Simulation summary

[PBEsol ΔSCF on r2SCAN+rVV10 geometries] O-precovered Ru(0001) (0.25 ML, hcp sites, 2×2), Cl atom (in Cl4Si2; bonded to Si; one of 2 alike) of reacted Si2Cl6 (split into Cl4Si2 (on O and Ru) and 2 × Cl (on Ru)), coverage 0.99 per nm² (remark: not checked against measurements; other products may be lower): chemical shift of the chlorine 2p3/2 binding energy relative to chlorine bonded to silicon in Si2Cl6 vapour, corrected by adding the work function of the adsorbate-free surface = -2.36 eV
[PBEsol ΔSCF on r2SCAN+rVV10 geometries] bare RuAl(110), Cl atom (in Cl4W; bonded to W; one of 2 alike) of reacted WCl6 (split into Cl4W (on Al and Ru) and 2 × Cl (on Al and Ru)), coverage 1.00 per nm² (remark: not checked against measurements; other products may be lower): chemical shift of the chlorine 2p3/2 binding energy relative to chlorine bonded to tungsten in WCl6 vapour, corrected by adding the work function of the adsorbate-free surface = -2.17 eV
[PBEsol ΔSCF on r2SCAN+rVV10 geometries] 2×1-reconstructed Si(100) slab with both atoms of every dimer singly H-terminated, Cl atom (in Cl3Hf; bonded to Hf; one of 3 alike) of the adsorbed product of the step Si-H* + HfCl4 → Si-HfCl3* + HCl, coverage 0.85 per nm² (remark: not checked against measurements; the product may have lower forms; less sure, as electrons probably drifted into a level that the hole pulls down): Cl 2p3/2 binding energy minus that of Cl bonded to Hf in gaseous HfCl4 = -1.74 eV
[HSE06 ΔSCF on r2SCAN+rVV10 geometries] hydroxylated anatase TiO2(001) slab with 4.7 terminally bound OH per nm² of surface, Cl atom (in Cl3Hf; bonded to Hf; Cl-Hf 2.35 Å; one of 2 alike) of the adsorbed product of the step O-H* + HfCl4 → O-HfCl3* + HCl, coverage 0.78 per nm² (remark: not checked against measurements; the real surface's full reconstruction is left out; the product may have lower forms): Cl 2p3/2 binding energy minus that of Cl bonded to Hf in gaseous HfCl4 = -2.31 eV